Computed values

[MACE-MPA-0 (machine-learned potential)] CoVGe (P63/mmc): volume = 12 Å³/atom
[HSE06@PBE] Al2GaB3N6 (Cm), uniaxial [100] strain of +3%, laterally clamped: calculated Eg = 5.3 eV
[LDA] SnSi2O6 (C222): maximum first-shell bond length around oxygen = 1.605 angstrom
[MACE-MPA-0 (machine-learned potential)] AlInCu2Se4 (P-3m1): bulk elastic modulus = 54 GPa